Calculated properties

VCo₂Ga intermetallic (space group P4/mmm) (P4/mmm atomic arrangement with 67% mixed pairs) was studied in PBEsol, where its density of states within about 0.4 eV of the Fermi level equals 1.004 states/eV per atom, its spin polarisation near the Fermi level equals 40.75 %, its largest spin moment on one atom equals 0.722 μB and its energy relative to the Fm-3m order equals 108.1 meV/atom.
the manganese boride Mn₃B (space group Pnma) was studied in LDA (remark: doubtful), where its density of states within about 0.4 eV of the Fermi level equals 1.301 states/eV per atom, its spin polarisation near the Fermi level equals 6.04 % and its largest spin moment on one atom equals 2.550 μB.
V₂ZrHfSe₂Te₆ (space group Pm) was studied in rev-vdW-DF2, where its density of states within about 0.4 eV of the Fermi level equals 0.596 states/eV per atom, its spin polarisation near the Fermi level equals 53.06 % and its largest spin moment on one atom equals 1.415 μB.
Within r²SCAN, TaNb₂Ni₂Al₇ intermetallic (space group Cm) (+1.5% [010] uniaxial strain) is found to have a density of states within about 0.4 eV of the Fermi level of 0.576 states/eV per atom, an energy relative to the unstrained cell of 2.481 meV/atom and a uniaxial stress, positive in tension of 3.707 GPa.
Within LDA, SrZnSi (space group Pnma) is found to have a density of states within about 0.4 eV of the Fermi level of 0.230 states/eV per atom.
Within MS0, MgPd2Zn (space group P4/mmm) (P4/mmm order with 33% unlike pairs) (remark: doubtful: the k-mesh, or the interpolation on it, may be too coarse) is found to have a density of states within about 0.4 eV of the Fermi level of 0.341 states/eV per atom.
MgMo2O4 (space group Imma) was studied in PBEsol, where its density of states within about 0.4 eV of the Fermi level equals 0.363 states/eV per atom and its largest spin moment on one atom equals 0.803 μB.
BiInSb2Te6 (space group C2) (C2 order with 54% unlike pairs) was studied in HSE06, where its density of states within about 0.4 eV of the Fermi level equals 0.352 states/eV per atom.
Within PBEsol, the calcium iron nickel carbide Ca₄FeNi₂C₅ (space group C2/m) (biaxial ε_∥ = -3%, (001) plane) (remark: not the ground state) is found to have a density of states within about 0.4 eV of the Fermi level of 0.463 states/eV per atom, a spin polarisation near the Fermi level of -42.45 %, a largest spin moment on one atom of 1.240 μB and a mean in-plane stress, positive in tension of -3.614 GPa.
Within r²SCAN, SnY₄La₄Ge₃O₂ (space group Amm2) is found to have a density of states within about 0.4 eV of the Fermi level of 0.746 states/eV per atom.
Within PBEsol, the lanthanum nickel nitride La₃Ni₂N₆ (space group I4/mmm) (6 GPa) (remark: doubtful: the average over energy may be far from the value at the Fermi level itself, and can even change the other way) is found to have a density of states within about 0.4 eV of the Fermi level of 0.648 states/eV per atom.
the niobium aluminum carbide Nb₅Al₃C (space group P6₃/mcm) was studied in r²SCAN, where its density of states within about 0.4 eV of the Fermi level equals 0.475 states/eV per atom.
Within LDA, TaFe (space group Pm-3m) (spins up-up-down-down) is found to have a density of states within about 0.4 eV of the Fermi level of 1.181 states/eV per atom and a largest spin moment on one atom of 0.764 μB.
CoNiGa₂ intermetallic (space group P4/mmm) (P4/mmm atomic arrangement with 33% mixed pairs) was studied in MVS, where its density of states within about 0.4 eV of the Fermi level equals 0.479 states/eV per atom.
PuSn₂ intermetallic (space group Cmmm) was studied in MS1, where its density of states within about 0.4 eV of the Fermi level equals 2.192 states/eV per atom and its largest spin moment on one atom equals 5.345 μB.
Within PBEsol, NbWZr2S8 (space group P3m1) (at 1.5 GPa) is found to have a density of states within about 0.4 eV of the Fermi level of 0.360 states/eV per atom.
Within r²SCAN, Sc₅YSiSe₃S₂ (space group Cm) is found to have a density of states within about 0.4 eV of the Fermi level of 0.440 states/eV per atom.
Within LDA, the strontium iridium rhodium oxide SrIrRhO₆ (space group P3̄1m) is found to have a density of states within about 0.4 eV of the Fermi level of 0.779 states/eV per atom and a largest spin moment on one atom of 0.001 μB.
Be₈HfNb₃ intermetallic (space group Fmmm) was studied in LDA, where its density of states within about 0.4 eV of the Fermi level equals 0.427 states/eV per atom.
Within r²SCAN, 4Hc-TaSe2 (space group P63mc) (+1% biaxial strain in the (0001) plane, other dimensions held) is found to have a density of states within about 0.4 eV of the Fermi level of 0.646 states/eV per atom.
Within HSE06+D3(BJ), the tungsten molybdenum tantalum selenide WMo₂TaSe₈ (space group P3m1) is found to have a density of states within about 0.4 eV of the Fermi level of 0.159 states/eV per atom.
Rh₅Pt intermetallic (space group P4/mmm) (in the Rh₅Co lattice) was studied in HSE03, where its density of states within about 0.4 eV of the Fermi level equals 0.995 states/eV per atom.
TiNb₄Se₈Te₂ (space group P3m1) was studied in LAK, where its density of states within about 0.4 eV of the Fermi level equals 0.512 states/eV per atom.
Within r2SCAN+SOC, the scandium rhodium silicide ScRhSi (space group Pnma) is found to have a density of states within about 0.4 eV of the Fermi level of 0.419 states/eV per atom.
FeCoNi₆ intermetallic (space group Cmcm) (biaxial ε_∥ = +1%, (010) plane) was studied in HSE06, where its density of states within about 0.4 eV of the Fermi level equals 0.299 states/eV per atom, its spin polarisation near the Fermi level equals -28.35 % and its largest spin moment on one atom equals 3.414 μB.
Within HSE06, AlB₇P₆As₂ (space group P3m1) is found to have a density of states within about 0.4 eV of the Fermi level of 0.123 states/eV per atom.
Within r²SCAN, SnHf₃Se₃Te₅ (space group P3m1) (3 GPa) is found to have a density of states within about 0.4 eV of the Fermi level of 0.196 states/eV per atom.
Within r²SCAN, Cu3Au-type InNi₃ ((111)-layered antiferromagnetic order) (remark: doubtful: the run may have ended in a false, metastable or unconverged electronic or spin state) is found to have a density of states within about 0.4 eV of the Fermi level of 1.056 states/eV per atom and an energy relative to the ferromagnetic start of 22.74 meV per Ni atom.
Within r²SCAN, Ca2NiO4 (space group I4/mmm) (spins alternating (110) planes) is found to have a density of states within about 0.4 eV of the Fermi level of 0.741 states/eV per atom, a largest spin moment on one atom of 0.000 μB and an energy relative to the ferromagnetic start of 17.14 meV per Ni atom.
NbCu₂CoAl₂ intermetallic (space group Pmma) (-2% [010] uniaxial strain) was studied in PBEsol, where its density of states within about 0.4 eV of the Fermi level equals 0.550 states/eV per atom, its energy relative to the unstrained cell equals 1.357 meV/atom and its uniaxial stress, positive in tension equals -1.803 GPa.
Within PBEsol, PtNi₈CuSn₂ intermetallic (space group P3m1) is found to have a density of states within about 0.4 eV of the Fermi level of 1.175 states/eV per atom.
BaPdSn₂ intermetallic (space group Pnma) was studied in r²SCAN, where its density of states within about 0.4 eV of the Fermi level equals 0.394 states/eV per atom.